First-principles data

At the r2SCAN, harmonic level, Ni2Ge [#194] shows a maximum Γ-point phonon frequency ω_max (r²SCAN, no non-analytic term correction) of 297 cm-1, a phonon ω_min (r2SCAN, negative if imaginary, else 0) of -39 cm-1, a r2SCAN wavenumber of the lowest Γ-point optical phonon (negative when imaginary) of 98 cm-1, a highest frequency in the r²SCAN phonon dispersion of 312 cm-1 and a lowest cell-doubling phonon frequency (r2SCAN, negative if imaginary) of -39 cm-1.

At the r2SCAN, harmonic level, Ti4CO5 [#12] shows a maximum Γ-point phonon frequency ω_max (r²SCAN, no non-analytic term correction) of 716 cm-1, a phonon ω_min (r2SCAN, negative if imaginary, else 0) of -147 cm-1, a r2SCAN wavenumber of the lowest Γ-point optical phonon (negative when imaginary) of 63 cm-1, a highest frequency in the r²SCAN phonon dispersion of 716 cm-1 and a lowest cell-doubling phonon frequency (r2SCAN, negative if imaginary) of -147 cm-1.

At the r2SCAN, harmonic level, orthorhombic PtSi shows a maximum Γ-point phonon frequency ω_max (r²SCAN, no non-analytic term correction) of 412 cm-1, a phonon ω_min (r2SCAN, negative if imaginary, else 0) of -29 cm-1, a r2SCAN wavenumber of the lowest Γ-point optical phonon (negative when imaginary) of -29 cm-1, a highest frequency in the r²SCAN phonon dispersion of 420 cm-1 and a lowest cell-doubling phonon frequency (r2SCAN, negative if imaginary) of 27 cm-1.

According to r2SCAN, harmonic, Sr3Sc4O9 [#146] has a maximum Γ-point phonon frequency ω_max (r²SCAN, no non-analytic term correction) of 732 cm-1, a phonon ω_min (r2SCAN, negative if imaginary, else 0) of -16 cm-1, a r2SCAN wavenumber of the lowest Γ-point optical phonon (negative when imaginary) of 41 cm-1, a highest frequency in the r²SCAN phonon dispersion of 732 cm-1 and a lowest cell-doubling phonon frequency (r2SCAN, negative if imaginary) of -16 cm-1.